DFT results

a Ga vacancy near the interface of amorphous HfO2 on amorphous InGa3Zn2O8, 3.0 Å into the amorphous InGa3Zn2O8 from interface 1; TASK (remark: one site in one model; one charge is only metastable; the glass itself may hold the carrier; the defect moves or rebonds away from this site; includes a wider rearrangement of the stack; a lower state of another sort isn't counted; the same calculation in HSE06 missed its lab check); +3/+2 CTL referenced to the VBM of amorphous InGa₃Zn₂O₈ -0.66 eV
O-site C with added H close to the a-Al₂O₃/a-InGa₃Zn₂O₈ interface, 1.0 Å into the amorphous InGa3Zn2O8 from interface 1; HISS (remark: one site in one model; a metastable level in HSE06; the glass itself may hold the carrier; the passivant doesn't stay bonded at the defect; a nearby site is lower; a lower state of another sort isn't counted; includes a wider rearrangement of the stack; an unsure charge correction; the same calculation in HSE06 missed its lab check); +4/+3 CTL referenced to the VBM of amorphous InGa₃Zn₂O₈ 3.02 eV